Computed values

* In-Ga-Zn oxide (amorphous, 1:1:2 metal atomic ratio), O atom (bonded to 2 In and 2 Zn; 3.86 Å from the defect) at interstitial H (charge -1; as a hydroxyl; nearest metals Zn at 2.4 Å, Zn at 2.5 Å, Zn at 2.6 Å, Zn at 2.7 Å and In at 2.8 Å): HSE06 on r2SCAN geometries (remark: such values missed their lab check; a learned potential made the glass; it may ionize in a larger cell; metals trap two of the electrons, and in HSE06 such forms are almost never as stable as charge +1) ¹⁷O quadrupolar coupling constant C_Q -2.59 MHz